(001)-oriented polar orthorhombic Hf0.5Zr0.5O2 (space group Pca2_1) between short-circuited titanium-terminated TiN(111) electrodes, 8 cation planes thick, ordered alloy, rock-salt TiN strained to fit the film, abrupt single-domain model, polarization counted from cubic fluorite, polarized from bottom to top, with one O vacancy between cation planes 4 and 5 from the bottom, on a site that is fourfold in the bulk, one per 79 Å², neutral cell, planes counted from the interface that the polarization points away from by r²SCAN+rVV10 (remark: not checked against measurements; the film became distorted at an interface) -> shift of the local bands in cation layer 1 caused by the defect, measured from the Fermi energy 0.00 eV, shift of the local bands in cation layer 2 caused by the defect, measured from the Fermi energy -0.01 eV, shift of the local bands in cation layer 3 caused by the defect, measured from the Fermi energy -0.01 eV, shift of the local bands in cation layer 4 caused by the defect, measured from the Fermi energy 0.07 eV, shift of the local bands in cation layer 5 caused by the defect, measured from the Fermi energy 0.07 eV, shift of the local bands in cation layer 6 caused by the defect, measured from the Fermi energy -0.02 eV
MFM capacitor at V = 0 (film: Pca21 Hf0.5Zr0.5O2 (001), both electrodes: Ir (110)), 8 cation planes thick, ordered alloy, fcc Ir strained to fit the film, abrupt single-domain model, polarization counted from cubic fluorite, polarized from bottom to top, with one O moved from the film's outermost layer into the electrode at the bottom interface, one per 79 Å², neutral cell, planes counted from the interface that the polarization points away from by r²SCAN+rVV10 (remark: not checked against measurements) -> shift of the local bands in cation layer 1 caused by the defect, measured from the Fermi energy 0.00 eV, shift of the local bands in cation layer 2 caused by the defect, measured from the Fermi energy -0.06 eV, shift of the local bands in cation layer 3 caused by the defect, measured from the Fermi energy -0.05 eV, shift of the local bands in cation layer 4 caused by the defect, measured from the Fermi energy -0.04 eV, shift of the local bands in cation layer 5 caused by the defect, measured from the Fermi energy -0.03 eV, shift of the local bands in cation layer 6 caused by the defect, measured from the Fermi energy -0.02 eV
a shorted capacitor of polar (Pca21) Hf0.5Zr0.5O2 (001) between Mo(110) electrodes, 8 cation planes thick, ordered alloy, bcc Mo strained to fit the film, abrupt single-domain model, polarization counted from cubic fluorite, polarized from bottom to top, with one O vacancy between cation planes 3 and 4 from the bottom, on a site that is fourfold in the bulk, one per 79 Å², neutral cell, planes counted from the interface that the polarization points away from by r²SCAN+rVV10 (remark: not checked against measurements) -> shift of the local bands in cation layer 1 caused by the defect, measured from the Fermi energy 0.01 eV, shift of the local bands in cation layer 2 caused by the defect, measured from the Fermi energy 0.02 eV, shift of the local bands in cation layer 3 caused by the defect, measured from the Fermi energy 0.11 eV, shift of the local bands in cation layer 4 caused by the defect, measured from the Fermi energy 0.12 eV, shift of the local bands in cation layer 5 caused by the defect, measured from the Fermi energy 0.02 eV, shift of the local bands in cation layer 6 caused by the defect, measured from the Fermi energy 0.02 eV